Calculations on the reaction CCH2CHCCCH2CHC* → CCHCH2CCCHCHC* + H* on Ir(111) with rev-vdW-DF2 yield a length of the breaking C-H bond in the transition state of 1.44 Å, an imaginary frequency of the transition state (magnitude, rigid slab) of 1139 cm⁻¹, a Bader charge on the adsorbate in the transition state (net) of -0.80 e and a zero-point vibrational energy correction to the forward reaction barrier of -0.16 eV.
With rev-vdW-DF2, we obtain for the reaction CH3CCH* → CH3CC* + H* on Co(0001) a length of the breaking C-H bond in the transition state of 1.68 Å, an imaginary frequency of the transition state (magnitude, rigid slab) of 810 cm⁻¹, a Bader charge on the adsorbate in the transition state (net) of -0.73 e and a zero-point vibrational energy correction to the forward reaction barrier of -0.14 eV.
Calculations on the reaction cyclo[CCCHCH(O)CHCH]* → cyclo[CCCCHCH(O)CH]* + H* on Mo(110) with rev-vdW-DF2 yield a length of the breaking C-H bond in the transition state of 1.46 Å, an imaginary frequency of the transition state (magnitude, rigid slab) of 1034 cm⁻¹, a Bader charge on the adsorbate in the transition state (net) of -2.52 e and a zero-point vibrational energy correction to the forward reaction barrier of -0.21 eV.
With rev-vdW-DF2, we obtain for the reaction CH2C(O)O* → CHC(O)O* + H* on Rh(211) a length of the breaking C-H bond in the transition state of 1.60 Å, an imaginary frequency of the transition state (magnitude, rigid slab) of 820 cm⁻¹, a Bader charge on the adsorbate in the transition state (net) of -0.78 e and a zero-point vibrational energy correction to the forward reaction barrier of -0.16 eV.
Calculations on the surface reaction CH3CH(CH2)CH3* → CH3CH(CH)CH3* + H* on the Al-terminated γ-TiAl(110) surface with rev-vdW-DF2 yield a length of the breaking C-H bond in the transition state of 1.52 Å, an imaginary frequency of the transition state (magnitude, rigid slab) of 1031 cm⁻¹, a Bader charge on the adsorbate in the transition state (net) of -1.50 e and a zero-point vibrational energy correction to the forward reaction barrier of -0.20 eV.
With rev-vdW-DF2, we obtain for the reaction Ti(C6H6)2* → Ti(cyclo[CCHCHCHCHCH])(C6H6)* + H* on Si-terminated C54-TiSi2(111) a length of the breaking C-H bond in the transition state of 1.43 Å, an imaginary frequency of the transition state (magnitude, rigid slab) of 858 cm⁻¹, a Bader charge on the adsorbate in the transition state (net) of -0.37 e and a zero-point vibrational energy correction to the forward reaction barrier of -0.17 eV.
Calculations on the reaction Ru(EtCp)2* + O* → Ru(cyclo[C(CHCH3)CHCHCHCH])(EtCp)* + OH* on Ru(0001) precovered with 7.5 O per nm² (1.59 nm² cell) with rev-vdW-DF2 yield a length of the breaking C-H bond in the transition state of 2.37 Å, a H···O distance in the TS geometry (bond making) of 0.98 Å, an imaginary frequency of the transition state (magnitude, rigid slab) of 103 cm⁻¹, a Bader charge on the adsorbate in the transition state (net) of -0.09 e and a zero-point vibrational energy correction to the forward reaction barrier of -0.10 eV.
With rev-vdW-DF2, we obtain for the reaction cyclo[C(CH2CH3)CH2CH2CHCH]* → EtCpH* + H* on Ni/Si-terminated NiSi(111) (EtCpH: 1-ethylcyclopentadiene) a length of the breaking C-H bond in the transition state of 1.79 Å, an imaginary frequency of the transition state (magnitude, rigid slab) of 824 cm⁻¹, a Bader charge on the adsorbate in the transition state (net) of -1.88 e and a zero-point vibrational energy correction to the forward reaction barrier of -0.17 eV.